DFT results

Crystal	Space group	System	Functional	Remark	Result
LiSr3Ru2O9	P-3, trigonal	substitutional Ca impurity at the Sr site (site 1 of 2), 1 of 9 replaced	PBEsol+DMFT	-	largest lasting magnetic moment of any d shell in the paramagnetic regime 1.235 μB; instantaneous d-shell moment (maximum over sites) 2.025 μB
Pb2CdSn2S5(11-20) slab	R-3m, rhombohedral	film 4.1 angstroms in thickness	DFT-HSE06	-	theoretical bandgap energy 2.3 eV
Hf3MnN	Cmcm, orthorhombic	neutral Mn monovacancy, 30-atom supercell	DFT-PBEsol	-	D(E) averaged from about 0.4 eV below to about 0.4 eV above EF 0.840 states/eV per atom
V12NiSi3	Pmmm, orthorhombic	neutral Si-on-vanadium antisite defect (site 1 of 5), 32-atom cell, μi = μi(pure element)	DFT (LDA)	doubtful: it includes the strain energy of another functional's geometry	formation energy E_f -0.7 eV